DFT results

Ti3FePt12 (P4/mmm); r2SCAN meta-GGA; shortest Ti–Pt bond length 2.71 Å; distance between nearest platinum atoms 2.76 Å; shortest Fe–Pt bond length 2.77 Å